Experimentally, Pb2VO2(SeO3)2Cl (monoclinic) has a band gap of 2.41 eV. According to G0W0 from HSE06, Pb2VO2(SeO3)2Cl (P21) (on the r2SCAN structure) has a calculated electronic band gap of 3.22 eV. According to r2SCAN+SOC, YCo2RhB2 (Cmmm) has a Co orbital moment for magnetization along the c axis of 0.027 Bohr magnetons. At the r2SCAN level, SrIrPdGa2 (P4/nmm) shows an EFG V_zz (Ir) of -10.1 ×10²¹ V/m² and a η_Q(Ir) of 0.00. According to r2SCAN with HSE06 band edges, Al on Ge's site in Ag2GeO3 (P212121) (in equilibrium with the phases into which the crystal would decompose) (remark: further charges may be stable) has a formation energy (charge 0, Fermi level at VBM) of 1.16 eV and a formation energy (charge -1, Fermi level at VBM) of 1.68 eV.